Computed values

[LC-ωPBE-D3(BJ)/SMD//B3LYP-D4 with no outer waters] aqueous conversion of [Hf(HO2)2(OH)2(H2O)2] (distorted pentagonal bipyramidal, singlet, ligand bound by 2 O and 1 OH, protonated at O and coordinated O) to [Hf(HO2)(O2)(OH)(H2O)2] (pentagonal bipyramidal, singlet, ligand bound by 3 O and 1 OH, protonated at coordinated O), balanced by liquid water; ligand, in any protonation state: peroxide (remark: not checked against measurements): standard free energy change ΔG° at 25 °C = -11.1 kJ/mol
[PBEsol] HfO2 in space group Pca2₁ (No. 29), (011)-oriented film at 0% biaxial strain, lowest unconstrained polarization-switching path found for 32 formula units (remark: not checked against measurements): barrier height for polarization switching = 52.3 meV per formula unit
[r2SCAN with half a core hole] amorphous In-Ga-Zn oxide (In:Ga:Zn = 1:1:4), O atom (of a hydroxyl; neighbours Zn at 2.07 Å (which has 4 O), In at 2.22 Å (5 O); H at 0.998 Å; 1.0 Å from the defect) at interstitial H (charge +1; as a hydroxyl; nearest metals Zn at 2.5 Å, In at 2.6 Å, Ga at 2.7 Å, In at 2.8 Å and Zn at 2.9 Å) (remark: such values missed their lab check; a learned potential made the glass): ΔE_onset (O K-edge XAS, relative to the same atom without the defect) = 1.35 eV, E_centroid(with defect) − E_centroid(without defect) for the same atom's O K-edge absorption = 1.04 eV
[r2SCAN] amorphous InGaZnO4 cooled from the melt at 270 K/ps, Zn atom (bonded to 4 O at 1.89 to 2.12 Å), pristine, quenched model 1 (remark: such values missed their lab check; a learned potential made the glass): ⁶⁷Zn quadrupole coupling C_Q (eQV_zz/h) = 25.8 MHz, quadrupolar asymmetry parameter ηQ = 0.44
[ωB97M-V/SMD//B3LYP-D4] the aqueous cleavage of the Si-O bond of SiF3-OSi(OH)F2 (a cluster model of SiO2) by acid hydrolysis with H3O⁺, 3 further explicit waters, etchant at 1 mol/L, a second alternative to the lowest path found, associative path (remark: this method missed its lab check; probably too high, as the hydronium must stay beside the bond): Gibbs energy of activation at 25 °C taken as the largest increase from the reactants or any preceding minimum = 75.7 kJ/mol
[rev-vdW-DF2] pristine Cu(100), ordered monolayer of the phosphonic acid C8H19O3P (R-PO(OH)2 → RPO3* + H2, R = octyl), molecular coverage 5.26 nm⁻², 2 per periodic cell (remark: this kind of calculation missed its lab check; such changes were mostly too negative): change in work function after coating (Δφ) = 0.32 eV
[r2SCAN+rVV10] SiHCl3 on amorphous SiO2 with 4.1 Si-CH3 groups/nm², molecular adsorption, coverage 0.69 nm⁻² (remark: one small patch, and a learned potential made the glass): q_ads (Bader, net) = 0.01 e, E_vac(after adsorption) − E_vac(before adsorption) = 0.12 eV
[scalar-relativistic r2SCAN] isolated Mo⁰–I⁰ atom pair, lowest-energy state found, separate α and β spatial orbitals: S² expectation value at an internuclear distance of 2.4 Å = 8.78
[r2SCAN-D4/SMD//B3LYP-D4] the aqueous cleavage of the Ge-Sn bond of Ge(OH)3-SnH3 (a cluster model of GeSn) by OH⁻, 3 further explicit waters, etchant at 1 mol/L, associative path (remark: this method missed its lab check): ΔG of the product complex vs. separated reactants (25 °C) = 13.2 kJ/mol
[B2GP-PLYP-D3(BJ)//ωB97X-D3(BJ)] gaseous Sr(allyl)2, name: bis(allyl)strontium (remark: not checked against measurements): vertical ionization potential = 7.08 eV, ionization energy (adiabatic) = 6.50 eV, electron affinity (adiabatic) = 0.43 eV, vertical detachment energy of the anion = 0.65 eV
[HISS] c-Si, gold at an interstitial site (Au(i)), total magnetization (μB): 1 for q = 0, 0 for q = -1, metastable minimum for q = 0 (remark: one charge is never the lowest (negative U); the carrier changes its orbital on the way; one vibration describes it poorly; such barriers missed their lab check, and real ones can be far lower): classical electron capture barrier at charge 0 from the configuration coordinate diagram = 0.27 eV
[LC-ωPBE-D3(BJ)/SMD//B3LYP-D4] Sn–O bond scission in Sn(OH)3-OSn(OH)3, a molecular model of SnO2, via acidic hydrolysis with H3O⁺ in water, reactants plus 4 explicit H2O, etchant conc. 1 M, hydrolysis route (remark: this method missed its lab check; includes the metal's uptake of water; the metal may hold too few waters; forms with a further bridge, which can be much lower, were left out): relative Gibbs energy of the pre-reactive complex (25 °C, separated reactants as zero) = -77.5 kJ/mol, ΔG‡ (Sn–O cleavage, 25 °C, vs. separated reactants) = -32.6 kJ/mol, ΔG of the product complex vs. separated reactants (25 °C) = -66.9 kJ/mol
[scalar-relativistic r2SCAN] an isolated pair of neutral C and Cl atoms, lowest electronic state found, the interaction energy over the bare nuclei's repulsion (remark: not checked against measurements): interatomic screening function at 0.1 Å separation = 0.527, interatomic screening function at 0.125 Å separation = 0.463, interatomic screening function at 0.15 Å separation = 0.412, interatomic screening function at 0.2 Å separation = 0.333, interatomic screening function at 0.25 Å separation = 0.270, interatomic screening function at 0.3 Å separation = 0.217
[transition-state theory on r2SCAN+rVV10 with PBEsol's prefactor] a single Ni adatom at an A step (with a square microfacet) of Ru(0001) (remark: this method missed its lab check on barriers; the slab's magnetism may be an artefact; the prefactor is assumed, and may be tenfold off): single-path rate of adatom descent at the step via atomic exchange at 25 °C = 0.66 s⁻¹, single-path rate of adatom descent at the step via atomic exchange at 100 °C = 240 s⁻¹, single-path rate of adatom descent at the step via atomic exchange at 250 °C = 200000 s⁻¹, single-path rate of adatom descent at the step via atomic exchange at 400 °C = 8.1e+06 s⁻¹
[TASK on r2SCAN geometries] bulk Si (Fd-3m) containing Sb_Si defects at a site fraction of 0.781% (3.9×10²⁰ cm⁻³), periodic charge-neutral doping, pristine r2SCAN lattice constants, SOC not included (remark: the same calculation in HSE06 missed its lab check): EF − EV = 1.170 eV, conduction-electron optical mass m_opt = 0.318 m₀, ħω_p = 1.30 eV
[ωB97M-V//ωB97X-D3(BJ)] gas-phase dissociation SiH2(OtBu)⁻ → SiH2⁻ + OtBu (remark: not checked against measurements): E_diss at 0 K = 3.97 eV